We ran r²SCAN on HSE06 geometries on B on Si's site next to Zr on Si's site in α-quartz SiO2 [P3221] (charge 0, spin 1/2, about C1 symmetry, nucleus: Si with 4 O at 1.60 to 1.61 Å, 4.3 Å from the atom with the most spin) and found that its local spin population from Voronoi analysis is 0.001 electrons.
We ran r2SCAN on a tin interstitial defect in ZrSi₂ [Cmcm] (remark: not checked against measurements; it pushes an atom of Si off its site) and found that its solution energy of Sn relative to bulk Sn is 3.83 eV.
We ran ωB97M-V//r²SCAN+rVV10 on the etch step *Zn + *OH + HF(g) → *Zn-F + H2O(g) (HF turning OH into H2O, with its F going to Zn) on amorphous InGaZnO₄ surface with 6.9 OH nm⁻² (surface unit cell of 1.16 nm²) (remark: not checked against measurements; one patch of a glass that a learned potential made; the surface is metastable, as it has a lower form) and found that its E_ads before reaction (negative = bound) is -0.83 eV, its energy change of reaction, separated reactants to products after desorption is 0.26 eV, its reaction energy from the separated reactants to the separated products, at the best site found is -0.31 eV and its energy change from the separated reactants to the products as adsorbed, desorption not included is -1.23 eV.
When the recoil ejection of HfF from the surface of rearranged form of amorphous HfO2 with F, then modified (added HF: 1.7 per nm²) (outward normal kick, whole HfF moiety, anchored by 4 Hf-F and 1 Hf-O bonds, Hf 1.84 Å below the highest atom, 1.19 nm² cell, 0 K) is calculated with RPBE on r²SCAN geometries (remark: not checked against measurements; a learned potential made the glass), the single-point removal energy of neutral HfF with no geometry optimization is 17.70 eV.
We ran HISS on Ti on Si's site next to a vacancy of N in β-Si3N4 [P63/m] (on the N site with 3 Si neighbours at a mean 1.74 Å, net spin 0 μB at charge -1 and 1 μB at charge -2, in a metastable form at charge -1) and found that its mass-weighted lattice relaxation ΔQ between the -1 and -2 charge states is 0.91 amu^½ Å and its maximum atomic displacement between charge states -1 and -2 is 0.08 Å.
When a Ti atom (in C6H18N3O3Ti; bonded to 3 N, and to O of the surface) of the adsorbed product of the step O-Ti(NMe2)3* + O3 → O-Ti(NMe2)2(NMeCH2-OOOH)* (earlier: Ti(NMe2)4 binds at O-H and loses NMe2 as HNMe2) on hydroxylated anatase TiO₂(001) surface (4.7 terminal OH/nm²) (adsorbate coverage of 0.78 per nm²) is calculated with r²SCAN ΔSCF on r²SCAN+rVV10 geometries (remark: not checked against measurements; the real surface's full reconstruction is left out; the product may have lower forms; less sure for a transition metal in a compound), the core-level Ti 2p3/2 binding-energy shift (relative to Ti bonded to 4 N in gaseous Ti(NMe2)4) is 0.86 eV, the initial-state part of the Ti 2p3/2 shift (relative to Ti bonded to 4 N in gaseous Ti(NMe2)4) is 1.64 eV and the final-state (screening) part of the Ti 2p3/2 shift (relative to Ti bonded to 4 N in gaseous Ti(NMe2)4) is -0.78 eV.
When the reaction La-O + NH3 → La-NH2 + H-O of one molecule with one La-O bond in amorphous La2O3 (at one 2.36 Å bond picked as typical, with the attacked La bonded to 6 O, and the leaving O to 4 La at angles of 100°, 120° and 133° to the bond) is calculated with PBE0-D3(BJ) on r²SCAN+rVV10 geometries (remark: a learned potential made the glass), the calculated E_LUMO − E_HOMO at Γ for the starting cell without the molecule is 5.41 eV and the calculated supercell band gap at Γ with the unreacted molecule nearby is 5.47 eV.
When an N atom (bonded to 2 C and Al, and to Rh of the surface; one of 3 alike) of intact adsorbed Al(NMe2)3 on bare Rh(111) (coverage 1.01 per nm²) is calculated with PBEsol ΔSCF on r²SCAN+rVV10 geometries (remark: its lab check passed, but had no case like this), the N 1s core-level binding energy (CLBE, Fermi-level reference, aligned to one measured peak) is 398.73 eV.
We ran r²SCAN+rVV10 on a bilayer of GaSe-type GaInS2 (S-Ga-In-S from the bottom) on SnS2 in AbC AbbA stacking (registry given bottom first, anions in caps, strained to a shared lattice constant a) (remark: not checked against measurements) and found that its valence band edge vs. the vacuum level above the top surface (at 0.28 of the way along Γ→K) is -6.800 eV, its layer-resolved VBM weight (layer 1, numbered bottom to top) is 8 %, its layer-resolved VBM weight (layer 2, numbered bottom to top) is 92 %, its E_CBM at M w.r.t. the vacuum above the top surface is -5.614 eV, its wavefunction weight on layer 1 from the bottom at the conduction band edge Ec is 98 % and its wavefunction weight on layer 2 from the bottom at the conduction band edge Ec is 2 %.
When a Si atom (in Cl5Si2; bonded to 2 Cl and Si, and to P of the surface) of reacted Si2Cl6 (split into Cl5Si2 (on P) and Cl (on In)) on bare InP(110) surface (adsorbate coverage of 0.68 per nm²) is calculated with r²SCAN on r²SCAN+rVV10 geometries (remark: other products may be lower), the ground-state Bader charge of Si is 2.04 e, the Q_Bader of Si (final state, incl. core-hole charge) is 0.68 e and the gain in QTAIM electron population of the adsorbate due to the core hole (exaggerates the charge transfer) is 1.04.
We ran r²SCAN on r²SCAN+rVV10 geometries on a free-standing (001) slab of monoclinic (P21/c) ZrO₂ with 6 cation layers (bare 2×1 supercell of 54 Å² with 1 Al substituting for Zr and 1 interstitial H, dopants in the surface cation layer) (remark: the same calculation in r2SCAN+rVV10 missed its lab check; includes a lasting rearrangement of the host) and found that its E_seg (referenced to the film center, negative if favorable) is -1.588 eV per Al.
We ran LC-ωPBE-D3(BJ)/SMD//B3LYP-D4 on hydrolysis of the Si–O bond in Si(OH)₃-OAl(OH)₂(H₂O) (aluminum silicate cluster model) by water in aqueous solution (extra explicit H2O: 3, medium: pure water, mechanism: associative) (remark: this method missed its lab check; includes the metal's uptake of water; the metal may hold too few waters; forms with a further bridge, which can be much lower, were left out) and found that its ΔG of the product complex vs. separated reactants (25 °C) is -0.6 kJ/mol.